{"compound": "reaction Rh(MeCp)(chd)* + O* → Rh(cyclo[C(CH2)CHCHCHCH])(chd)* + OH* on Rh(100)", "system": "chd: 1,3-cyclohexadiene", "method": "harmonic transition-state theory on rev-vdW-DF2", "remark": "this method missed its lab check on barriers; an adsorbed state has a lower form, perhaps behind a barrier", "log10 of the forward rate constant in s⁻¹ at 200 °C, per site at unit coverages": 5.4, "log10 of the forward rate constant in s⁻¹ at 300 °C, per site at unit coverages": 6.5, "log10 of the forward rate constant in s⁻¹ at 400 °C, per site at unit coverages": 7.3}